Calculated properties

1. (110)-oriented ordered Hf0.5Zr0.5Ga surface in I41md, film thickness 6.8 Å: HISS vacuum work function 4.58 eV
2. Cu2Al, (10-10) thin film, slab thickness ca. 11 Å, Miller indices {211} in the underlying cubic lattice, Ag substitution at the outermost Al positions: DFT (PBEsol) vacuum work function 4.48 eV
3. (100)-oriented LaYBi surface in I4/mmm, film thickness 8.9 Å: SOGGA vacuum work function 3.04 eV
4. (001)-oriented GdTiO3 surface in Pnma, film thickness 8.0 Å: DFT (r2SCAN) (remark: doubtful: the cells may be in different spin or electronic states, so their differences needn't come from the stated change) vacuum work function 2.71 eV
5. (110)-oriented Zr3Pd2In surface in P4/mmm, film thickness 6.6 Å: hybrid DFT (HSE06) vacuum work function 3.74 eV
6. Ta2Te2Se, neutral Se vacancy in a sheet, 30-atom cell: TASK (remark: doubtful) vacuum work function 4.43 eV
7. BaCuGe3, (100) thin film, slab thickness of about 9 Å, surface indexed in the ordered cell: DFT (r2SCAN) vacuum work function 3.60 eV
8. Ba3Sr2Ca in Cmmm, (100) surface, 13.3 Å film: r2SCAN+SOC vacuum work function 2.42 eV
9. Hf2Zr3N4 in P-3m1, (10-11) surface, 10.9 Å film: DFT (PBEsol) vacuum work function 3.48 eV
10. (10-10)-oriented Sc3Ru3Ge2Si surface in P-62m, film thickness 17.9 Å: hybrid DFT (HSE06) (remark: doubtful) vacuum work function 4.14 eV
11. (10-10)-oriented NbNi2 surface in P63/mmc, film thickness 12.3 Å: HSE03 vacuum work function 4.13 eV
12. (111)-oriented La6CSb2 surface in Fm-3m, film thickness 5.8 Å: hybrid DFT (HSE06) vacuum work function 2.75 eV